First-principles data

When Li2Co2(PO4)(P2O7) (space group Cm) (element: Li) is calculated with r2SCAN+U, the calculated bandgap after full lithium extraction is 0.00 eV.
We ran PBE on LiCa2Ga (space group Fm-3m, No. 225) (element: Li) and found that its calculated bandgap after full lithium extraction is 0.00 eV.